BaY2O4 (Pnma)
functional: r2SCAN shifted to the HSE06 gap
E_onset (direct absorption, α = 1/μm): 5.44 eV
theoretical offset of the absorption onset above the band gap: 0.60 eV
E_onset (direct absorption, α = 10/μm): 6.52 eV
linear absorption coefficient (direct transitions, 589 nm): 0.00 per μm
maximum theoretical PV efficiency for a 0.5-micrometer-thick absorber (direct absorption only): 0.0 %

BaSb2F8 (C2/m)
functional: r2SCAN+rVV10
band gap pressure coefficient: -1.3 meV/GPa
theoretical band gap volume deformation potential: 0.06 eV
theoretical hydrostatic deformation potential of the lowest direct gap (dE/d ln V): -0.85 eV
bulk modulus: 46.9 GPa

Fr2LaInCl6 (Fm-3m)
functional: r2SCAN+rVV10
formation energy from the elements: -2.22 eV per atom

MgCoFe4O8 (R3m)
functional: r2SCAN+U
modulus of elasticity in shear: 76.2 GPa
Young's modulus: 201 GPa
Poisson's ratio σ: 0.32
mass density: 4.85 g/cm3
bulk modulus: 182 GPa
universal elastic anisotropy (AU): 0.38

B19 TiPt (Pmma)
functional: r2SCAN
average Ti Bader charge: 1.48 e
average Pt Bader charge: -1.48 e

FeSn2(CN)6 (P-3)
functional: r2SCAN+rVV10
band gap pressure coefficient: -92.1 meV/GPa
theoretical band gap volume deformation potential: 2.02 eV
theoretical hydrostatic deformation potential of the lowest direct gap (dE/d ln V): 0.84 eV
bulk modulus: 21.9 GPa

Hf3ZrN (Immm)
functional: r2SCAN
number of electrons per f.u. not assigned to any atom: 0.02

LiNd4AuO8 (Cmmm)
functional: r2SCAN
remark: 4f levels left out
theoretical band gap: 2.18 eV

ordered Ta7W0.5Mo0.5 (P4/mmm)
functional: r2SCAN
wavelength of the dip in R(λ): 570 nm
reflectance at the dip: 42 %

Zr6RuO (P-1)
functional: r2SCAN
lightness in the CIE L*a*b* color space: 79
a*: 0.00
CIELAB yellow-blue coordinate b*: 2
CIELAB chroma: 2

TiVPtZn (F-43m)
functional: r2SCAN + spin-orbit coupling
m_orb(Ti) for M ∥ a: 0.018 μ_B
m_orb(V) for M ∥ a: 0.021 μ_B

Hf2Ni (C2/m)
functional: r2SCAN
principal EFG component Vzz at the Ni site: 7.30 ×10²¹ V/m²
Ni quadrupolar asymmetry parameter ηQ: 0.43
modulus of the nickel nuclear quadrupole coupling e²Qq/h: 28.6 MHz
position of the highest-frequency peak in the nickel NQR spectrum: 14.7 MHz

Na4Tl3AgO8 (C2/m)
functional: r2SCAN
valence-band separation Ev1 − Ev2: 0.00 eV

Sb3AsTe6 (P21/m)
functional: r2SCAN+rVV10
4p orbital population per As atom (occupied states): 3.1
normalized first moment of the occupied As 4p projected density of states about the VBM: -4.00 eV
5s orbital population per Te atom (occupied states): 1.9
normalized first moment of the occupied Te 5s projected density of states about the VBM: -11.12 eV
5p orbital population per Te atom (occupied states): 4.2
normalized first moment of the occupied Te 5p projected density of states about the VBM: -2.66 eV

Zr2BiP (R3m)
functional: r2SCAN
modulus of elasticity in shear: 67.1 GPa
Young's modulus: 168 GPa
Poisson's ratio σ: 0.25
mass density: 7.96 g/cm3
bulk modulus: 112 GPa
universal elastic anisotropy (AU): 0.54

Zr10MnSb5 (I422)
functional: r2SCAN
principal EFG component Vzz at the Mn site: 4.62 ×10²¹ V/m²
Mn quadrupolar asymmetry parameter ηQ: 0.00
modulus of the manganese nuclear quadrupole coupling e²Qq/h: 36.9 MHz
position of the highest-frequency peak in the manganese NQR spectrum: 11.1 MHz